Calculated properties

Within r²SCAN+rVV10, a free-standing (100) film of 3 cation layers cut from tetragonal (P42/nmc) HfO2 (indexed on a 3.6 × 3.6 × 5.2 Å cell, bare) (remark: not checked against measurements; the film left that phase as it relaxed, and what it became depends on the search) is found to have an average nearest-neighbour bond length in cation plane 1 starting from the higher-vacuum-level face of 2.051 Å, an average nearest-neighbour bond length in cation plane 2 starting from the higher-vacuum-level face of 2.060 Å and an average nearest-neighbour bond length in cation plane 3 starting from the higher-vacuum-level face of 2.013 Å.

Within r²SCAN+rVV10, an unsupported (100) nanosheet comprising 6 cationic layers of antipolar Pbca-Hf0.5Zr0.5O2 (hkl relative to a 10.0 Å × 5.2 Å × 5.1 Å cell, alternating Hf and Zr cation planes, each surface covered with 2 NH3 per 27 Å² cell) (remark: not checked against measurements) is found to have an average bond length d_avg in cation layer 1 from the surface (mean of both sides of the slab) of 2.147 Å, an average bond length d_avg in cation layer 2 from the surface (mean of both sides of the slab) of 2.138 Å and an average bond length d_avg in cation layer 3 from the surface (mean of both sides of the slab) of 2.143 Å.

a free-standing (10-11) film of 6 cation layers cut from hexagonal (P-3m1) La2O3 (indexed on a 3.9 × 3.9 × 6.1 Å cell, 2×1 cell, with 3 HF taken up on each face per 55 Å² cell) was studied in r²SCAN+rVV10 (remark: not checked against measurements), where its average bond length d_avg in cation layer 1 from the surface (mean of both sides of the slab) equals 2.446 Å, its average bond length d_avg in cation layer 2 from the surface (mean of both sides of the slab) equals 2.439 Å and its average bond length d_avg in cation layer 3 from the surface (mean of both sides of the slab) equals 2.449 Å.